DFT results

SrLa2Mn2O7 [I4mm] / r2SCAN+U / d(log moment)/d(log volume) 0.20 / incompressibility K 155 GPa
Pd2Cu5Al [Pbam] / DFT (r2SCAN) / mean Bader atomic volume of palladium 17.4 Å3 / mean Bader atomic volume of copper 11.9 Å3 / mean Bader atomic volume of aluminum 6.5 Å3
NaCd2CrF8 [Cmmm] / hybrid DFT (HSE06) / maximum absolute local magnetic moment on Cr (atomic-sphere integration) 2.44 Bohr magnetons
MnPdAuIn [F-43m] / DFT (r2SCAN) / C11 134 GPa / C12 124 GPa / C44 62.0 GPa
K2SCl6 [Fm-3m] / r2SCAN + SOC / VB spin splitting 0.00 meV / coefficient α of the SOC-induced valence-band spin splitting 0.00 eV Å / spin splitting ΔCB 0.00 meV / CB spin-splitting coefficient α 0.00 eV Å
Y4CuIn [C2/c] / DFT (r2SCAN) / average Y Bader charge 1.15 e / average Cu Bader charge -2.25 e / average In Bader charge -2.35 e
Cs4PbO4 [P2_1/c] / r2SCAN + SOC / r2SCAN Eg w/ SOC 2.47 eV
Y6Ni2In [Immm] / DFT (r2SCAN) / unscreened free-carrier plasma energy ħω_p 1.62 eV / unscreened plasma energy (minimum over polarisation directions) 1.45 eV / lowest plasmon frequency 12.51 eV / plasmonic FOM (−Re ε/Im ε) at 633 nm 0.29 / solar-weighted absorptance of an optically thick sample 43 % / visible transmittance T_vis at a film thickness of 10 nm 30 %